| Compound | System | Method | Remark | Reactant Ead (negative for exothermic adsorption) [eV] |
|---|---|---|---|---|
| (0001) face of β-Si3N4 bearing 6.0 NH2 and 6.0 NH per 100 Å² | reaction N-SiH(NMe2)2* + NH2 → N-SiH(NMe2)(NMeCH2)* + NH3 (hydrogen abstraction by a radical; following N-H* + SiH(NMe2)3 → N-SiH(NMe2)2* + HNMe2; the grafted Si is bonded to one NH of the surface), computational cell spanning 1.50 nm^2 | HSE06-D3(BJ)//r²SCAN+rVV10 with a ωB97M-V cluster correction | not checked against measurements; no other adsorption site was searched | 0.03 |